DFT results

1. rutile SnO2, rhenium-for-tin substitution, charge +2, spin 1/2, about D2h symmetry, nucleus: Sn with 6 O at 2.04 to 2.17 Å, 3.76 Å from the atom with the most spin, mean of 4 alike: DD-PBE0 on HSE06 geometries (remark: the isotropic part lacks core polarization) Fermi contact term of the ¹¹⁹Sn hyperfine interaction -88.4 MHz, anisotropic ¹¹⁹Sn hyperfine coupling constant b (A∥ = a + 2b) -5.11 MHz